First-principles data

Calculations on Ni$_{2}$Re (Immm) with r²SCAN yield a shear modulus G of 127 GPa and a Young's modulus of 333 GPa. Calculations on Ca2CdO3 (C2/m) with r²SCAN yield a shear modulus G of 67 GPa and a Young's modulus of 171 GPa. Calculations on TiSi$_{2}$O$_{6}$ (Cc) with r²SCAN yield a shear modulus G of 15 GPa and a Young's modulus of 32 GPa. Calculations on ZrRb$_{2}$Sb$_{2}$Te$_{6}$ (C2/m) with r²SCAN+rVV10 yield a shear modulus G of 15 GPa and a Young's modulus of 37 GPa.